Computed values

Ba2Hf3O8 in C2/m by HSE06 => calculated least direct gap 5.77 eV
Hg3Te2I2 in Cmm2 by DD-r2SCANH with spin-orbit coupling => excess of the least direct gap over the band gap by DD-r2SCANH 0.01 eV
W₇N in No. 12 by r2SCAN => bulk modulus 332 GPa
AlScN₂ in No. 156 by HSE06 => calculated band gap 4.09 eV
BeTi₅Sb₃ in No. 193, nonmagnetic calculation by r2SCAN+rVV10 => density 6.68 g/cm³, cohesive energy 4.68 eV/atom, states at Fermi level 0.436 per eV per atom
Mg2NiO3 in P-3m1 by HSE06 => calculated band gap 5.09 eV
ErHSe in No. 187 by r2SCAN (remark: 4f levels left out) => calculated band gap 2.03 eV
AlZnCd₂Si₂As₅Se in No. 1 by HSEsol => volume 23.1 Å³ per atom
ReScCs₂B₂O₉ in No. 20 by r2SCAN => density 4.01 g/cm³, cohesive energy 5.90 eV/atom
Ti₄Hg₃SrO₁₂ in No. 148, gap: HSE06, wavelength: 450, thickness: 500 by r2SCAN with independent particles and HSE06's gap => spread of the onset of absorption between polarisations 0.02 eV, absorption coefficient at 450 nm 0.00 per μm, limiting solar efficiency of a film 500 nm thick 0.7 %, electronic permittivity by independent particles 5.87, Abbe number 15.6
Th₂GeO₆ in No. 68 by HSE06 => calculated band gap 6.15 eV
RhPS in No. 1 by r2SCAN+rVV10 => volume 15.0 Å³ per atom
Al₃Ca₂O₆ in No. 217 by r2SCAN, quasi-harmonic to first order => mean linear thermal expansion at 300 K by r2SCAN 3.8 10⁻⁶/K, mean linear thermal expansion from 300 to 1000 K by r2SCAN 5.5 10⁻⁶/K, mean Grüneisen parameter at 300 K by r2SCAN 0.34, thermal pressure coefficient at 300 K by r2SCAN 0.59 MPa/K
LiAlS2 in I-42d, temperature: 300 by HSE06 => lattice thermal conductivity along c at 300 K by the Boltzmann equation in HSE06 25.24 W/(m K)
Al₂O in No. 69 by HSE06+D3 => calculated band gap 0.00 eV
RuTiSi₄ in No. 22 by r2SCAN => net magnetic moment 0.00 μB per atom
CuSiPS in No. 160 by r2SCAN+rVV10 => bulk modulus 101 GPa
Mg2HgZnSb4 in P21, (111) surface by r2SCAN => surface energy 0.41 J/m²
MgSb₂I₂ in No. 166 by HSE06 => least vertical distance from the electrons' band to the next, near its edge, in HSE06, up to 5 eV 0.46 eV
InFeBi₂O₆ in No. 7 by r2SCAN+U, an upper bound => barrier to reversing the polarisation 68.8 meV per atom
La₂SiO₅ in No. 14 by HSE06 => calculated band gap 6.23 eV [experiment: optical gap 4.94 eV (undoped, indirect Tauc plot, diffuse reflectance)]
TaHf₂RbO₇ in No. 62 by r2SCANh (remark: without LO-TO splitting) => highest zone-center phonon frequency 944 cm⁻¹
Bi₂Au₃Lu₃Sb₂ in No. 199 by r2SCAN+rVV10 => net magnetic moment 0.00 μB per atom
CrGeS₃ in No. 148 by r2SCAN+rVV10 => largest atomic moment 2.75 μB, magnetisation 0.00 T, lead of parallel spins over the best other order -4 meV per magnetic atom